Simulation summary

* magnesium orthostannate (Mg2SnO4) [No. 55], (010)-oriented surface, 4.9 Å slab: PET-OMat-S (machine-learned potential) surface energy 0.95 J/m²
* fluorite-type cobalt disilicide [No. 225], (111)-oriented surface, 12.4 Å slab: MACE-MPA-0 (machine-learned potential) surface energy 1.51 J/m²
* ordered Hg0.6Zn0.4Se0.2Te0.8 [No. 160], (11-20)-oriented surface, 4.4 Å slab: DFT-PBEsol surface energy 0.14 J/m²
* CoNiSi2 [Pmn21], (010) surface, 15.4 Å film: WC surface energy 2.99 J/m²